When a (110)-oriented ordered K₀.₅Na₀.₅H surface in #123 (12.8-Å-thick slab) is calculated with PET-OMat-S (machine-learned potential), the surface energy γ is 0.1 J/m^2.
We ran GGA-PBEsol on InGaAlAs3 in Imm2 and found that its a-axis lattice constant is 4.107 Å, its unit-cell parameter b is 4.113 Å and its cell length c is 17.46 Å.
When a neutral Si-on-Pd antisite (4-fold site) in Pd2Si in P31m (27-atom cell, Pd-rich) is calculated with r2SCAN+rVV10 (remark: doubtful: it includes the strain energy of another functional's geometry), the formation enthalpy is 5.0 eV.
We ran HSEsol on a sheet of BiSbS3 in C2/m (1 layer) and found that its theoretical direct band gap is 1.963 eV.